Crystal, Space group, Case, Theory, Remark, Result
ordered In₀.₈₇₅Al₀.₁₂₅As, "F-43m, No. 216", H at an interstitial site, HSE, -, (0/+1) level relative to the valence band maximum 0.69 eV; (0/+1) level's depth below the conduction band minimum 0.00 eV
6H-zinc(II) sulfide, -, "S vacancy, Wyckoff site 2b, x = 1/3, y = 2/3, z = 0.29", r²SCAN with HSE06 band edges, -, (0/+2) level relative to the valence band maximum 1.62 eV; (0/+2) level's depth below the conduction band minimum 1.77 eV; (-1/0) level relative to the valence band maximum 2.96 eV; (-1/0) level's depth below the conduction band minimum 0.43 eV; (-2/-1) level relative to the valence band maximum 3.00 eV; (-2/-1) level's depth below the conduction band minimum 0.39 eV
ordered Cd₀.₅Zn₀.₅Se, "R3m, No. 160", Se on the Zn site, HSE, further charges may be stable, (0/+1) level relative to the valence band maximum 0.32 eV; (0/+1) level's depth below the conduction band minimum 1.41 eV; (-2/0) level relative to the valence band maximum 1.56 eV; (-2/0) level's depth below the conduction band minimum 0.17 eV
SrSi₆N₈, "Imm2, No. 44", "C at the N position, Wyckoff position 4d (0, 0.32, 0.14)", r²SCAN with HSE06 band edges, -, (0/+1) level relative to the valence band maximum 0.49 eV; (0/+1) level's depth below the conduction band minimum 3.96 eV; (-1/0) level relative to the valence band maximum 1.64 eV; (-1/0) level's depth below the conduction band minimum 2.82 eV
Dy₂ZnS₄, "Pnma, No. 62", Dy self-interstitial, HSE, 4f levels left out, (+2/+3) level relative to the valence band maximum 2.14 eV; (+2/+3) level's depth below the conduction band minimum 1.18 eV; (+1/+2) level relative to the valence band maximum 2.60 eV; (+1/+2) level's depth below the conduction band minimum 0.72 eV
β-gallia, "C2/m, No. 12", Si–F complex (Si_Ga–F_O), PBE0, F_O–Si_Ga(0) has rearranged away from the named sites; at or just beyond a band edge in HSE06, (0/+2) level relative to the valence band maximum 4.72 eV; (0/+2) level's depth below the conduction band minimum 0.18 eV
Al2SbAs, I-42d, C on Sb's site, HSE, -, (-1/0) level relative to the valence band maximum 0.04 eV; (-1/0) level's depth below the conduction band minimum 1.79 eV
ordered Hg₀.₂₅Cd₀.₇₅Se, "Pmn2₁, No. 31", "Cd vacancy, Wyckoff position 4b at (0.25, 0.67, 0.0)", HSE, further charges may be stable, (0/+2) level relative to the valence band maximum 0.43 eV; (0/+2) level's depth below the conduction band minimum 0.71 eV; (-2/0) level relative to the valence band maximum 0.70 eV; (-2/0) level's depth below the conduction band minimum 0.44 eV
petedunnite (CaZnSi₂O₆), "C2/c, No. 15", Al at the Zn position, r²SCAN with HSE06 band edges, -, (-1/+1) level relative to the valence band maximum 5.57 eV; (-1/+1) level's depth below the conduction band minimum 0.61 eV
CdGaSbS, "R3m, No. 160", Li at the Cd position, DD-RSH-CAM, -, (-1/0) level relative to the valence band maximum 0.03 eV; (-1/0) level's depth below the conduction band minimum 0.99 eV
ordered Mg₀.₂₅Cd₀.₇₅O, "Pmmm, No. 47", "F at the O position, reduced coordinates (0, 0.5, 0), position 1e", HSE, further charges may be stable, (0/+1) level relative to the valence band maximum 1.29 eV; (0/+1) level's depth below the conduction band minimum 0.00 eV
ZrO2, P42/nmc, Cu on Zr's site, DD-RSH-CAM, further charges may be stable, (-2/+3) level relative to the valence band maximum 1.90 eV; (-2/+3) level's depth below the conduction band minimum 4.76 eV; (-3/-2) level relative to the valence band maximum 5.15 eV; (-3/-2) level's depth below the conduction band minimum 1.51 eV